Computed values

compound, symmetry, functional, net spin moment [μ_B/atom]
Be2GeO4, No. 122, DFT-r2SCAN, 0.00
molybdenum(VI) oxide (MoO3), No. 5, r2SCAN+U, 0.00